The (10-11) surface of Fe2Co3 in R-3m (4.2 Å film) was studied in MEAM (force field) (remark: not the ground state), where its surface energy equals 2.24 J/m².
CV2 in P-3m1 was studied in BEEF-vdW, where its density of states within about 0.4 eV of the Fermi level equals 0.645 states/eV per atom.
Within DFT (PBEsol), the neutral point defect Ni$_{In}$ in NiAgIn$_4$ in P4/mmm, no. 123 (supercell size: 24 atoms) is found to have a density of states within about 0.4 eV of the Fermi level of 0.480 states/eV per atom.
The neutral point defect V$_{As}$ (site 4 of 7) in Ga$_5$Al$_3$As$_7$Sb in Pm, no. 6 (supercell size: 32 atoms) was studied in mBJ (remark: doubtful), where its net spin moment of the cell equals 0.000 μB and its largest spin moment on one atom equals 0.000 μB.
CdPb$_2$Sn$_3$Te$_5$Se in P1, no. 1 was studied in PET-MAD-S 1.6 (machine-learned potential), where its volume equals 32.3 Å³ per atom.
PtAl3 in Pnma was studied in HSE06 hybrid DFT, where its density of states within about 0.4 eV of the Fermi level equals 0.199 states/eV per atom.
Within r2SCAN+rVV10, As substituting for P (6-fold site) in Ca3Al2P4 in C2/c (1 in 16) is found to have a substitution energy of 0.22 eV.
The point defect Pd$_{Zr}$ in cubic ZrV$_2$O$_7$ in Pa$\bar{3}$, no. 205 (substitution level 1/4) was studied in HSE06 hybrid DFT, where its substitution energy equals 11.37 eV.
The point defect P$_{Se}$ (site 2 of 6) in MgCd$_2$Se$_3$ in Cm, no. 8 (substitution level 1/12) was studied in PBEsol+D3 (remark: doubtful: the moment doesn't fit the electron count, so bands are partly filled on this k-mesh), where its net spin moment of the cell equals 0.556 μB and its largest spin moment on one atom equals 0.219 μB.
The neutral point defect Cl$_{I}$ (site 3 of 3) in Y$_2$H$_2$ClI$_3$ in P3m1, no. 156 (supercell size: 32 atoms) was studied in HSEsol, where its theoretical widest gap near the Fermi level equals 3.927 eV and its theoretical gap between filled and empty levels equals 3.927 eV.
The point defect P$_{O}$ in rhombohedral LiNbO$_3$ in R3c, no. 161 (substitution level 1/24) was studied in DFT (PBEsol), where its net spin moment of the cell equals 1 μB and its largest spin moment on one atom equals 0.389 μB.
Mn substituting for Sn in Cu2HgSnTe4 in I-42m (1 in 4) was studied in r2SCAN meta-GGA (remark: doubtful: the moment doesn't fit the electron count, so bands are partly filled on this k-mesh), where its net spin moment of the cell equals 3.807 μB and its largest spin moment on one atom equals 4.306 μB.
Within optPBE-vdW, the point defect N$_{C}$ in Hf$_4$C$_2$SbTe in P$\bar{6}$m2, no. 187 (substitution level 1/8) is found to have a substitution energy of -0.96 eV.
A film with its surfaces parallel to the (11$\bar{2}$0) planes of Ru$_2$Co$_2$NiAl$_5$ (thickness t ≈ 8 Å (ordered-cell indices), Si substitution at the outermost Al sites) was studied in HSE06 hybrid DFT, where its net magnetic moment equals 0.24 μB per atom.
Within HSE12, the point defect S$_{O}$ (site 4 of 6) in Al$_4$GeSiO$_{10}$ in Amm2, no. 38 (substitution level 1/30) (remark: doubtful: the cell isn't fully relaxed) is found to have a theoretical widest gap near the Fermi level of 4.943 eV and a theoretical gap between filled and empty levels of 4.943 eV.
Within mTASK, HfSn2S2Te2Se2 in Cm is found to have a density of states within about 0.4 eV of the Fermi level of 0.170 states/eV per atom.